Calculated properties

We ran transition-state theory on ωB97M-V//r²SCAN+rVV10 with a CCSD(T) cluster correction on the reaction O-SiH2I* + H2O → O-SiH2(OH)* + HI (co-reactant's ligand exchange; following O-H* + SiH2I2 → O-SiH2I* + HI; the grafted Si is bonded to one O of the surface) on α-cristobalite SiO2(101) with 4.9 single silanols per nm² (1.63 nm² cell) (remark: r2SCAN+rVV10 missed its lab check on barriers) and found that its log10(rate/s⁻¹) per free site from the gas at 1 Torr, 100 °C is -0.4, its log10(rate/s⁻¹) per free site from the gas at 1 Torr, 200 °C is -0.2, its log10(rate/s⁻¹) per free site from the gas at 1 Torr, 300 °C is 0.0, its log10(rate/s⁻¹) per free site from the gas at 1 Torr, 400 °C is 0.2, its lg(k/s⁻¹), adsorbed state → TS, at 100 °C is 2.8 and its lg(k/s⁻¹), adsorbed state → TS, at 200 °C is 4.7. We ran DFT-HSE06 on interstitial Ag in FeSi-type ruthenium monosilicide (P2$_{1}$3, cubic) (remark: an unsure finite-size correction; a lower state may be missing; the guest may have taken a host atom's site; spin-orbit coupling matters here, and is left out; less sure for a partly filled d or f shell; a charge may not be stable; this method missed its lab check) and found that its ε(0/1+) − E$_{v}$ is 0.34 eV and its E$_{c}$ − ε(0/1+) is 0.41 eV. We ran RPBE//rev-vdW-DF2 on Mo(PF$_{3}$)$_{6}$* → Mo(PF$_{3}$)$_{5}$* + PF$_{3}$* on Mo(110) precovered with 3.4 I atoms/nm² (in-plane cell area 1.75 nm²) (remark: the barrier may be too high, as the path starts above the reactants' lowest state; only an estimate, as no saddle converged; it binds differently on the clean surface; the clean surface's cell may differ in width; the clean surface's value is doubtful) and found that its coverage-induced shift of the transition-state energy from its clean-surface value, both relative to the gas phase is -0.50 eV. We ran ωB97M-V/SMD//B3LYP-D4 on the aqueous cleavage of the Ge-Ge bond of GeH(GeH3)2-GeH3 (a cluster model of germanium) by F⁻ with NH4⁺ (3 further explicit waters, etchant at 1 mol/L, its parts already together, direct path with no adduct) (remark: this method missed its lab check; ωB97M-V's barriers for Ge and SiGe are far above those from measured etch rates) and found that its largest free energy barrier at 25 °C measured from the reactants or any preceding minimum is 158.4 kJ mol⁻¹ and its per-bond log10 TST rate (rate in s⁻¹) for 1 M preassociated etchant at T = 25 °C is -15.0. When the etch step Cl2(g) → Cl (on 1 O and 2 Zr) + Cl (on 1 Zr) (Cl2 breaking its Cl-Cl bond) on bare monoclinic ZrO$_{2}$(001) slab (simulation cell of 1.07 nm²) is calculated with r²SCAN+rVV10 (remark: not checked against measurements; the molecule's bond ends only stretched, and its full parting wasn't followed; the surface is metastable, as it has a lower form), the reaction energy ΔE$_{r}$ (product relative to isolated reactants) is -1.09 eV. We ran r²SCAN molecular dynamics on the recoil ejection of HfCl from the surface of hydroxylated monoclinic HfO$_{2}$(-111) surface carrying 2.3 terminal and 2.3 bridging OH per nm², modified by Cl substitution of OH at 3.1 per nm² (collective outward surface-normal recoil of 24.47 eV on HfCl with its co-shared ligands, 6 Hf-O, 1 Hf-Cl and 1 Cl-Hf substrate bonds, Hf 2.51 Å below the highest atom, 1.31 nm² cell, 0 K, one trajectory, ejecta = kicked atoms and ligands that came along, less those that separated) and found that its upward displacement of the departing fragment at t = 95.8 fs is 3.54 Å, its upward displacement of the departing fragment at t = 115.3 fs is 4.03 Å, its upward displacement of the departing fragment at t = 137.8 fs is 4.53 Å, its upward displacement of the departing fragment at t = 161.8 fs is 5.03 Å, its upward displacement of the departing fragment at t = 187.3 fs is 5.52 Å and its upward displacement of the departing fragment at t = 214.3 fs is 6.03 Å. When interstitial oxygen near the interface between amorphous Al$_{2}$O$_{3}$ and the underlying amorphous SiO$_{2}$ (distance to interface 1 = 5.5 Å, in a-SiO$_{2}$, CN(Si) = 2 at q = +1, CN(Si) = 2 at q = -2) is calculated with DFT-HSE06 (remark: one site in one model; shallow levels aren't counted; includes a wider rearrangement of the stack; the defect moves or rebonds away from this site; its depth differs with its charge), the stable defect charge at E$_{F}$ − E$_{V}$ = 0, with E$_{V}$ that of a-Al$_{2}$O$_{3}$ is 1 e and the equilibrium defect charge in the n-type limit, E$_{F}$ = E$_{C}$ of amorphous Al$_{2}$O$_{3}$ is -2 e. When the reaction Ge-Se + HBr → Ge-Br + H-Se of one molecule with one Ge-Se bond in GeSe$_{2}$ in non-crystalline form (one bond chosen as representative, 2.36 Å long, coordination 4 Se at the attacked Ge and 2 Ge at the leaving Se, angle at that Se 102°) is calculated with rev-vdW-DF2 on r²SCAN+rVV10 geometries (remark: barely checked against measurements; a learned potential made the glass; probably about 0.2 eV too low, to judge by coupled cluster on molecules), the transition state energy E$_{TS}$ (referenced to the free gas and pristine glass) is 0.84 eV and the barrier to reaction from the molecule's energetically most favourable state beside the bond is 0.31 eV.